Computed values

| formula | space group | case | theory | remark | result |
|---|---|---|---|---|---|
| reaction Se(SH)(g) + e⁻ → Se⁺(g) + SH(g) + 2e⁻ | - | - | r2SCAN-D4//ωB97X-D3(BJ) | not checked against measurements | 0 K thermochemical threshold energy 12.64 eV |
| a-InGaO (In:Ga = 2:1) | - | In atom (bonded to 5 O at 2.09 to 2.27 Å), sample 1, generated by quenching, no defect introduced | LAK on r2SCAN geometries | such values missed their lab check, which had only other elements; a learned potential made the glass | quadrupole coupling constant C_Q of ¹¹⁵In 237 MHz |
| Ta4N5 | I4/m | structure optimized with r2SCAN | LAK + Boltzmann transport with a constant mean free path | not checked against measurements | three-axis-averaged transverse orbital Δρ/ρ(0) at Bℓ = 100 T nm (ℓ the mean free path) 0.77 %; three-axis-averaged transverse orbital Δρ/ρ(0) at Bℓ = 1000 T nm (ℓ the mean free path) 29 %; longitudinal orbital MR (three-axis average, field × mean free path = 100 T nm) 0.15 %; longitudinal orbital MR (three-axis average, field × mean free path = 1000 T nm) 4.3 % |
| monoclinic hafnium oxide | - | Co_{Hf} center | DFT (r2SCAN) | - | Bader charge of the Co atom in charge state +1 1.75 e; Bader charge of the Co atom in charge state -1 1.68 e; Bader charge of the Co atom in charge state -2 1.40 e; Bader charge of the Co atom in charge state -3 0.94 e |
| clean W(110) surface | - | dichlorobis(cyclopentadienyl)hafnium adsorbed on a full inhibitor layer of acetylacetone (enol) (bound by Hacac → C5H7O2* + ½ H2; 2.7 per nm²), slab cell with a surface area of 1.48 nm² | rev-vdW-DF2//r2SCAN+rVV10 | not checked against measurements | adsorption energy of the intact molecule, negative when bound -0.45 eV |
| IGZO | P2/m | Al_{Ga}–O_{i} complex, Ga and Zn ordered in rows, charge -2, atom: O with 1 Ga at 1.87 Å, 3 Zn at 1.98 to 2.15 Å and 1 O at 2.42 Å, part of the defect | DFT (r2SCAN) | - | QTAIM atomic charge of O in the ground state -1.29 e |
| the reaction cyclo[CH2CH2CH2CH2CH2CH2CH2CH]* → cyclo[CH2CH2CH2CH2CH2CH2CHCH]* + H* on Si-terminated PtSi(011) (axes b < a < c) | - | - | harmonic transition-state theory on rev-vdW-DF2 | this method missed its lab check on barriers | lg(k_fwd/s⁻¹) at 200 °C 1.9; lg(k_fwd/s⁻¹) at 300 °C 3.9; lg(k_fwd/s⁻¹) at 400 °C 5.2; log10 of the reverse reaction rate per site in s⁻¹ at unit coverages and 300 °C 1.6 |
| the gas-phase dissociation TaClBr3⁻ → TaClBr2⁻ + Br | - | - | ωB97M-V//ωB97X-D3(BJ) | not checked against measurements | dissociation energy at 0 K 4.24 eV |